ScTiN2 [P4/mmm] | rSCAN (remark: doubtful: it includes the strain energy of another functional's geometry) | mixing energy relative to ScN and TiN in the Fm-3m structure 32.96 meV atom⁻¹